{"compound": "ZB InP", "system": "fluorine in an interstitial position (F_i)", "method": "DD-RSH-CAM", "nearest-neighbour F–P distance, charge state +1 [Å]": 1.67, "nearest-neighbour F–In distance, charge state -1 [Å]": 2.39}